RPBE predicts that Zn impurity at the (10-11) symmetric tilt boundary with [1-210] tilt axis in hexagonal close-packed Ru (one solute atom per 0.66 nm²) (remark: the same calculation in r2SCAN missed its lab check) has an energy change on moving the solute from a substitutional site in bulk Ru to the most stable segregation site of -0.47 eV.
r2SCAN gives Mn at the coincidence interface of Ru(0001) with β-Si3N4(0001) (substituting on the most compressed Ru site, one solute atom per 1.58 nm², matched at 25:3 surface cells, rotated by 30°, Si3N4 strained by 2.6% and 2.6%) (remark: not checked against measurements; an idealized interface, with no sites tried inside the Si3N4) a segregation energy from substitutional solution in bulk ruthenium (negative when the solute is bound) of -0.51 eV.
r2SCAN predicts that cobalt segregated at the Ru(0001)∥N-terminated wz-AlN(000-1) coincidence interface (substituting on the most open Ru site, one solute atom per 0.76 nm², matched at 4:3 surface cells, rotated by 30°, AlN strained by 0.5% and 0.5%) (remark: not checked against measurements; an idealized interface, with no sites tried inside the AlN) has a segregation energy from substitutional solution in bulk ruthenium (negative when the solute is bound) of -0.41 eV.
r2SCAN gives Co at the Ru(0001)/TiN(111) coincidence interface with N-terminated TiN (substituting on the most compressed Ru site, one solute atom per 1.01 nm², matched at 16:13 surface cells, rotated by 13.9°, TiN strained by 0.3% and 0.3%) (remark: not checked against measurements; an idealized interface, with no sites tried inside the TiN) a segregation energy from substitutional solution in bulk ruthenium (negative when the solute is bound) of -0.51 eV.